DFT results

amorphous indium zinc oxide (In:Zn = 1:1 in atomic ratio) with interstitial hydrogen, -1 charge state, H–In bond length 1.79 Å, shortest H···O distance 2.86 Å | r²SCAN (remark: a learned potential made the glass; this method's wavenumbers just missed their lab check) | top harmonic frequency among the H vibrations 1532 cm⁻¹ | Bader charge of H -0.42 e
interstitial H in amorphous InGaZnO4 of low density (5.24 g/cm³), charge -1, with H bonded to In at 1.79 Å, In at 1.92 Å, and 2.35 Å from the nearest O | r²SCAN (remark: a learned potential made the glass; this method's wavenumbers just missed their lab check) | top harmonic frequency among the H vibrations 1641 cm⁻¹ | Bader charge of H -0.41 e
amorphous indium zinc oxide (In:Zn = 2:1 in atomic ratio) with interstitial hydrogen, total charge -1, r(H–Zn)₁ = 1.64 Å, r(H–Zn)₂ = 1.75 Å, r(H···O) = 2.58 Å to the nearest O | r²SCAN (remark: a learned potential made the glass; this method's wavenumbers just missed their lab check) | top harmonic frequency among the H vibrations 1555 cm⁻¹ | Bader charge of H -0.42 e
a-In-Ga-Zn-O (In:Ga:Zn = 2:2:1) containing an H_i defect, total charge -1, r(H–In)₁ = 1.92 Å, r(H–In)₂ = 1.98 Å, r(H···O) = 2.46 Å to the nearest O | r²SCAN (remark: a learned potential made the glass; this method's wavenumbers just missed their lab check) | top harmonic frequency among the H vibrations 1186 cm⁻¹ | Bader charge of H -0.44 e
an O vacancy holding one H in amorphous In-Ga-Zn oxide (In:Ga:Zn = 1:3:2), charge +1, with H bonded to Zn at 1.67 Å, Ga at 2.01 Å, In at 2.12 Å, and 2.46 Å from the nearest O | r²SCAN (remark: a learned potential made the glass; this method's wavenumbers just missed their lab check) | top harmonic frequency among the H vibrations 1351 cm⁻¹ | Bader charge of H -0.47 e
an O vacancy holding one H in amorphous In-Ga-Zn oxide (In:Ga:Zn = 2:1:3), charge +1, with H bonded to Zn at 1.77 Å, In at 1.95 Å, In at 2.29 Å, and 2.77 Å from the nearest O | r²SCAN (remark: a learned potential made the glass; this method's wavenumbers just missed their lab check) | top harmonic frequency among the H vibrations 1216 cm⁻¹ | Bader charge of H -0.48 e
H at an interstitial site in a-In2O3, total charge -1, r(H–In)₁ = 1.88 Å, r(H–In)₂ = 1.94 Å, r(H···O) = 2.61 Å to the nearest O | r²SCAN (remark: a learned potential made the glass; this method's wavenumbers just missed their lab check) | top harmonic frequency among the H vibrations 1512 cm⁻¹ | Bader charge of H -0.46 e
V_O filled by one H in amorphous In-Ga-O, In:Ga = 1:2, q = +1, H–Ga = 1.64 Å, H–In = 1.96 Å, nearest O at 2.54 Å from H | r²SCAN (remark: a learned potential made the glass; this method's wavenumbers just missed their lab check) | top harmonic frequency among the H vibrations 1795 cm⁻¹ | Bader charge of H -0.47 e
a-In-Sn-Zn-O (In:Sn:Zn = 1:1:1) containing an H_i defect, q = -1, H–Sn = 1.72 Å, H–In = 2.40 Å, nearest O at 2.34 Å from H | r²SCAN (remark: a learned potential made the glass; this method's wavenumbers just missed their lab check) | top harmonic frequency among the H vibrations 1850 cm⁻¹ | Bader charge of H -0.37 e
a-In-Ga-Zn-O (In:Ga:Zn = 1:4:1) containing an H_i defect, -1 charge state, H–In bond length 1.70 Å, shortest H···O distance 2.52 Å | r²SCAN (remark: a learned potential made the glass; this method's wavenumbers just missed their lab check) | top harmonic frequency among the H vibrations 1866 cm⁻¹ | Bader charge of H -0.34 e
interstitial H in amorphous In-Ga-Zn oxide (In:Ga:Zn = 2:1:1), charge -1, with H bonded to Zn at 1.69 Å, In at 1.91 Å, and 2.48 Å from the nearest O | r²SCAN (remark: a learned potential made the glass; this method's wavenumbers just missed their lab check) | top harmonic frequency among the H vibrations 1497 cm⁻¹ | Bader charge of H -0.46 e
interstitial H in amorphous In-Ga-Zn oxide (In:Ga:Zn = 1:3:6), charge -1, with H bonded to Zn at 1.57 Å, Zn at 1.84 Å, and 2.30 Å from the nearest O | r²SCAN (remark: a learned potential made the glass; this method's wavenumbers just missed their lab check) | top harmonic frequency among the H vibrations 1707 cm⁻¹ | Bader charge of H -0.38 e
V_O filled by one H in amorphous In-Ga-O, In:Ga = 1:5, q = +1, H–Ga = 1.61 Å, H–In = 1.97 Å, nearest O at 2.54 Å from H | r²SCAN (remark: a learned potential made the glass; this method's wavenumbers just missed their lab check) | top harmonic frequency among the H vibrations 1799 cm⁻¹ | Bader charge of H -0.46 e
O vacancy filled by one H in amorphous In-Ga-Zn oxide, In:Ga:Zn atomic ratio 5:1:6, q = -1, H–Zn = 1.87 Å, H–In = 2.00 Å, nearest O at 2.38 Å from H | r²SCAN (remark: a learned potential made the glass; this method's wavenumbers just missed their lab check) | top harmonic frequency among the H vibrations 1129 cm⁻¹ | Bader charge of H -0.50 e
V_O filled by one H in amorphous Ga-Zn-O, Ga:Zn = 2:1, q = +1, H–Ga = 1.65 Å, H–Zn = 1.84 Å, nearest O at 2.59 Å from H | r²SCAN (remark: a learned potential made the glass; this method's wavenumbers just missed their lab check) | top harmonic frequency among the H vibrations 1608 cm⁻¹ | Bader charge of H -0.44 e
amorphous gallium zinc oxide (Ga:Zn = 1:2 in atomic ratio) with interstitial hydrogen, total charge -1, r(H–Zn)₁ = 1.61 Å, r(H–Zn)₂ = 1.62 Å, r(H···O) = 2.69 Å to the nearest O | r²SCAN (remark: a learned potential made the glass; this method's wavenumbers just missed their lab check) | top harmonic frequency among the H vibrations 1838 cm⁻¹ | Bader charge of H -0.40 e
an O vacancy holding one H in amorphous In-Ga-Zn oxide (In:Ga:Zn = 3:1:2), charge -1, with H bonded to In at 1.83 Å, Zn at 1.99 Å, and 2.49 Å from the nearest O | r²SCAN (remark: a learned potential made the glass; this method's wavenumbers just missed their lab check) | top harmonic frequency among the H vibrations 1439 cm⁻¹ | Bader charge of H -0.45 e
amorphous indium zinc oxide (In:Zn = 1:3 in atomic ratio) with interstitial hydrogen, total charge -1, r(H–Zn)₁ = 1.66 Å, r(H–Zn)₂ = 1.74 Å, r(H···O) = 2.53 Å to the nearest O | r²SCAN (remark: a learned potential made the glass; this method's wavenumbers just missed their lab check) | top harmonic frequency among the H vibrations 1427 cm⁻¹ | Bader charge of H -0.43 e
O vacancy filled by one H in amorphous In-Ga-Zn oxide, In:Ga:Zn atomic ratio 3:1:1, q = +1, H–Ga = 1.59 Å, H–In = 2.17 Å, nearest O at 2.72 Å from H | r²SCAN (remark: a learned potential made the glass; this method's wavenumbers just missed their lab check) | top harmonic frequency among the H vibrations 1742 cm⁻¹ | Bader charge of H -0.45 e
a-In-Ga-Zn-O (In:Ga:Zn = 1:1:2) containing an H_i defect, q = -1, H–Zn = 1.68 Å, H–Ga = 1.70 Å, nearest O at 2.47 Å from H | r²SCAN (remark: a learned potential made the glass; this method's wavenumbers just missed their lab check) | top harmonic frequency among the H vibrations 1497 cm⁻¹ | Bader charge of H -0.43 e
a-In-Ga-Sn-O (In:Ga:Sn = 4:1:1) containing an H_i defect, total charge -1, r(H–In)₁ = 1.88 Å, r(H–In)₂ = 1.97 Å, r(H···O) = 2.50 Å to the nearest O | r²SCAN (remark: a learned potential made the glass; this method's wavenumbers just missed their lab check) | top harmonic frequency among the H vibrations 1279 cm⁻¹ | Bader charge of H -0.40 e
an O vacancy holding one H in amorphous In-Ga-Zn oxide (In:Ga:Zn = 2:3:1), charge -1, with H bonded to In at 1.81 Å, In at 2.23 Å, and 2.49 Å from the nearest O | r²SCAN (remark: a learned potential made the glass; this method's wavenumbers just missed their lab check) | top harmonic frequency among the H vibrations 1455 cm⁻¹ | Bader charge of H -0.41 e
V_OH defect (one H inside an O vacancy) in amorphous Ga2O3, total charge +1, r(H–Ga)₁ = 1.61 Å, r(H–Ga)₂ = 1.77 Å, r(H···O) = 2.33 Å to the nearest O | r²SCAN (remark: a learned potential made the glass; this method's wavenumbers just missed their lab check) | top harmonic frequency among the H vibrations 1815 cm⁻¹ | Bader charge of H -0.47 e
O vacancy holding one H in amorphous In-Ga-Sn-Zn oxide (In:Ga:Sn:Zn = 2:1:1:2), q = -1, H–Zn = 1.80 Å, H–Sn = 1.83 Å, nearest O at 2.38 Å from H | r²SCAN (remark: a learned potential made the glass; this method's wavenumbers just missed their lab check) | top harmonic frequency among the H vibrations 1644 cm⁻¹ | Bader charge of H -0.46 e
an O vacancy holding one H in amorphous In-Ga oxide (In:Ga = 2:1), charge +1, with H bonded to Ga at 1.65 Å, In at 2.11 Å, and 2.69 Å from the nearest O | r²SCAN (remark: a learned potential made the glass; this method's wavenumbers just missed their lab check) | top harmonic frequency among the H vibrations 1554 cm⁻¹ | Bader charge of H -0.48 e
an O vacancy holding one H in amorphous In-Ga-Zn oxide (In:Ga:Zn = 1:2:1), charge -1, with H bonded to In at 1.88 Å, In at 2.05 Å, and 2.62 Å from the nearest O | r²SCAN (remark: a learned potential made the glass; this method's wavenumbers just missed their lab check) | top harmonic frequency among the H vibrations 1281 cm⁻¹ | Bader charge of H -0.48 e
V_O filled by one H in amorphous In-Zn-O, In:Zn = 5:1, charge +1, with H bonded to Zn at 1.89 Å, In at 1.94 Å, In at 2.06 Å, In at 2.26 Å, and 2.43 Å from the nearest O | r²SCAN (remark: a learned potential made the glass; this method's wavenumbers just missed their lab check) | top harmonic frequency among the H vibrations 1308 cm⁻¹ | Bader charge of H -0.50 e
amorphous gallium zinc oxide (Ga:Zn = 1:1 in atomic ratio) with interstitial hydrogen, total charge -1, r(H–Zn)₁ = 1.65 Å, r(H–Zn)₂ = 1.72 Å, r(H···O) = 2.84 Å to the nearest O | r²SCAN (remark: a learned potential made the glass; this method's wavenumbers just missed their lab check) | top harmonic frequency among the H vibrations 1508 cm⁻¹ | Bader charge of H -0.43 e
an O vacancy holding one H in amorphous Ga-Zn oxide (Ga:Zn = 5:1), charge +1, with H bonded to Ga at 1.58 Å, Ga at 2.06 Å, and 2.42 Å from the nearest O | r²SCAN (remark: a learned potential made the glass; this method's wavenumbers just missed their lab check) | top harmonic frequency among the H vibrations 1826 cm⁻¹ | Bader charge of H -0.45 e
V_O filled by one H in amorphous In-Ga-O, In:Ga = 3:1, total charge +1, r(H–In)₁ = 1.94 Å, r(H–In)₂ = 2.21 Å, r(H···O) = 2.78 Å to the nearest O | r²SCAN (remark: a learned potential made the glass; this method's wavenumbers just missed their lab check) | top harmonic frequency among the H vibrations 1142 cm⁻¹ | Bader charge of H -0.50 e
amorphous gallium zinc oxide (Ga:Zn = 1:5 in atomic ratio) with interstitial hydrogen, charge -1, with H bonded to Zn at 1.69 Å, Ga at 1.78 Å, Zn at 2.24 Å, and 2.51 Å from the nearest O | r²SCAN (remark: a learned potential made the glass; this method's wavenumbers just missed their lab check) | top harmonic frequency among the H vibrations 1491 cm⁻¹ | Bader charge of H -0.47 e
amorphous indium zinc oxide (In:Zn = 1:5 in atomic ratio) with interstitial hydrogen, total charge -1, r(H–Zn)₁ = 1.66 Å, r(H–Zn)₂ = 1.68 Å, r(H···O) = 2.60 Å to the nearest O | r²SCAN (remark: a learned potential made the glass; this method's wavenumbers just missed their lab check) | top harmonic frequency among the H vibrations 1522 cm⁻¹ | Bader charge of H -0.41 e